Computed values

crystal & case & theory & remark & adsorption energy before reaction (negative if bound) [eV] & reaction energy (from the separated reactants to the product) [eV] & reaction energy (from the separated reactants to the product, at the best site found) [eV] \\
\hline
(101) surface of α-cristobalite SiO$_2$ with a single-silanol density of 4.9 nm⁻² & etch step (*O)2SiF2 + CF4(g) → (*O)SiF3 + *OCF3 (CF4 breaking the Si-O back bond; once the site has reacted with 1 HF), 1.63 nm² slab model & r²SCAN+rVV10 & not checked against measurements & -0.26 & 0.13 & -0.04 \\